Computed values

rhombohedral PbBi2TiO6 (space group No. 146) (+2% biaxial strain in the (0001) plane) was studied in LDA+U, where its direction-averaged hole mass m_h (harmonic mean) equals 0.763 mₑ, its elastic strain energy equals 7.709 meV per atom and its average in-plane stress (tensile positive) equals 4.434 GPa.
Within DFT-PBEsol, tetragonal Cs2AuPI6 (space group No. 123) (remark: doubtful: the k-mesh, or the interpolation on it, may be too coarse) is found to have a density of states within about 0.2 eV of the Fermi energy of 0.183 states/eV per atom.
Within DFT-PBEsol, matlockite-type BaFI (space group No. 129) is found to have a lowest Γ-point phonon frequency excluding acoustic modes (imaginary reported as negative) of 65.98 cm-1, a one-third of the trace of the high-frequency dielectric tensor of 3.903, a direction-averaged n(0) of 1.976 and a birefringence n_∥ − n_⊥ relative to the optic axis of -0.048.
Within SevenNet-l3i5 (machine-learned potential), hexagonal ZrCuP (space group No. 189) is found to have a lowest Γ-point phonon frequency excluding acoustic modes (imaginary reported as negative) of 99.09 cm-1.
Within PW91, tetragonal Ba2AgInO4 (space group No. 123) is found to have a heat of formation of -1.84 eV per atom.
trigonal Al4Se3S (space group No. 156) (-3% biaxial strain in the (0001) plane) was studied in revPBE+D3(BJ), where its calculated E_gap equals 1.30 eV.
Within DFT-PBE, RuCoAl2 (space group Fm-3m) (-2.4% uniaxial strain along [111]) is found to have a calculated E_gap of 0.00 eV.
Within PET-MAD-S 1.6 (machine-learned potential), monoclinic InGa5N6 (space group No. 8) is found to have an average volume per atom of 12.0 Å^3/atom.
Si4GeSn3 (space group P2) was studied in MACE-MPA-0 (machine-learned potential), where its average volume per atom equals 25.9 Å^3/atom.
rhombohedral GaAl3O6 (space group No. 146) was studied in DFT-r2SCAN, where its direction-averaged hole mass m_h (harmonic mean) equals 1.818 mₑ.
MgZnO2 (space group R3m) (+2% biaxial strain in the (0001) plane) was studied in rigid-ion Morse (force field), where its average volume per atom equals 12.2 Å^3/atom.
Within DFT-PBE, monoclinic MgHgB4C4 (space group No. 10) (on the lattice of MgCdB4C4) is found to have an avg. NN distance r_NN of 1.757 angstrom and a mean distance d_avg of the 14 nearest atoms from the Hg site of 2.715 angstrom.